F⁺ fragment ion production via e⁻ + BrF4 → BrF3 + F⁺ + 2e⁻ in the gas phase by B2GP-PLYP-D3(BJ)//ωB97X-D3(BJ) (remark: not checked against measurements) -> Eth (thermochemical, 0 K) 18.41 eV
gas-phase dissociative ionization e⁻ + IrCp(CO)(NMe3) → Ir(CO)(NMe3) + Cp⁺ + 2 e⁻ by PBE0-D3(BJ)//ωB97X-D3(BJ) (remark: not checked against measurements) -> Eth (thermochemical, 0 K) 11.23 eV
the gas-phase ion-pair formation e⁻ + Te(iPr)2 → Te(iPr)⁻ + iPr⁺ + e⁻ by PBE0-D3(BJ)//ωB97X-D3(BJ) (remark: not checked against measurements) -> Eth (thermochemical, 0 K) 7.66 eV
gas-phase dissociative ionization e⁻ + EtCHO → C2H5⁺ + HCO + 2 e⁻, parent molecule: propanal by B2GP-PLYP-D3(BJ)//ωB97X-D3(BJ) (remark: this method's mean absolute error is over its lab check's limit) -> Eth (thermochemical, 0 K) 11.52 eV
gas-phase dissociative electron attachment e⁻ + SiH2(iPr) → SiH2 + iPr⁻ by CCSD(T)//ωB97X-D3(BJ) (remark: not checked against measurements) -> Eth (thermochemical, 0 K) 2.66 eV
gas-phase dissociative electron attachment e⁻ + GaMe2(PH3) → GaMe(PH3) + CH3⁻ by r2SCAN-D4//ωB97X-D3(BJ) (remark: not checked against measurements) -> Eth (thermochemical, 0 K) 1.81 eV
H-atom loss on electron ionization of gaseous CHF2CF2 (products: C2F4⁺ + H + 2 e⁻), parent molecule: 1,1,2,2-tetrafluoroethyl radical by CCSD(T)//ωB97X-D3(BJ) (remark: not checked against measurements) -> Eth (thermochemical, 0 K) 12.16 eV
gas-phase ion-pair dissociation e⁻ + GaOCl → GaO⁺ + Cl⁻ + e⁻ by PBE0-D3(BJ)//ωB97X-D3(BJ) (remark: not checked against measurements) -> Eth (thermochemical, 0 K) 9.89 eV
the gas-phase dissociative ionization e⁻ + Si(NMe2)(OMe)2 → Si(NMe2)(OMe)⁺ + OCH3 + 2 e⁻ by r2SCAN-D4//ωB97X-D3(BJ) (remark: not checked against measurements) -> Eth (thermochemical, 0 K) 10.59 eV
gas-phase dissociative attachment (e + Ca(OH)2 → OH + Ca(OH)⁻) by B2GP-PLYP-D3(BJ)//ωB97X-D3(BJ) (remark: not checked against measurements) -> Eth (thermochemical, 0 K) 3.80 eV
H-atom loss on electron ionization of gaseous GaH2Cl (products: GaHCl⁺ + H + 2 e⁻) by ωB97M-V//ωB97X-D3(BJ) (remark: not checked against measurements) -> Eth (thermochemical, 0 K) 10.81 eV
gas-phase ion-pair formation e⁻ + Ni(CO)3(thf) → Ni(CO)2(thf)⁻ (as loosely held pieces) + CO⁺ + e⁻, thf: tetrahydrofuran by PBE0-D3(BJ)//ωB97X-D3(BJ) (remark: not checked against measurements; the double hybrid and the other functionals disagree) -> Eth (thermochemical, 0 K) 14.82 eV
gas-phase dissociative electron attachment e⁻ + GeCl3(NHMe) → GeCl2(NHMe)⁻ + Cl by r2SCAN-D4//ωB97X-D3(BJ) (remark: not checked against measurements) -> Eth (thermochemical, 0 K) 0.80 eV
gas-phase dissociative electron attachment e⁻ + n-C3F7OCF=CF2 → CF3CF2CFOCFCF2 + F⁻, parent molecule: perfluoro(propyl vinyl ether) by B2GP-PLYP-D3(BJ)//ωB97X-D3(BJ) (remark: not checked against measurements) -> Eth (thermochemical, 0 K) 1.69 eV
gas-phase dissociative electron attachment e⁻ + TeMeBr → TeBr⁻ + CH3 by B2GP-PLYP-D3(BJ)//ωB97X-D3(BJ) (remark: not checked against measurements) -> Eth (thermochemical, 0 K) -0.15 eV
electron ionization of gaseous AlH2(OH2) with neutral loss of AlH2 to leave H2O⁺ and 2 free electrons by B2GP-PLYP-D3(BJ)//ωB97X-D3(BJ) (remark: not checked against measurements) -> Eth (thermochemical, 0 K) 13.06 eV